Calculated properties

At the HSE06-D3(BJ)//r2SCAN+rVV10 level, a neutral As atom on Ge's site in clean Ge(001)-2x1 with its in-plane lattice constant changed by −3.0% (A = 1.20 nm² per surface cell) (remark: r2SCAN+rVV10 missed its lab check) shows a segregation energy from the ninth atomic layer to the sixth atomic layer (negative if favourable) of -0.19 eV. According to HSE06-D3(BJ)//r2SCAN+rVV10, a neutral Sn atom on Si's site in H-terminated Si(001)-(2×1) under −3.0% biaxial strain (in-plane supercell area of 2.22 nm²) (remark: r2SCAN+rVV10 missed its lab check) has a segregation energy from the ninth atomic layer to the sixth atomic layer (negative if favourable) of 0.00 eV. According to HSE06-D3(BJ)//r2SCAN+rVV10, a neutral P atom on Ge's site in clean Ge(001)-2×1 (1.28 nm² cell) (remark: r2SCAN+rVV10 missed its lab check) has a segregation energy from the ninth atomic layer to the sixth atomic layer (negative if favourable) of -0.20 eV. According to RPBE//r2SCAN+rVV10, a neutral Ge atom on Si's site in clean Si(001)-2x1 with its in-plane lattice constant changed by +1.5% (A = 2.44 nm² per surface cell) (remark: r2SCAN+rVV10 missed its lab check) has a segregation energy from the ninth atomic layer to the sixth atomic layer (negative if favourable) of 0.00 eV.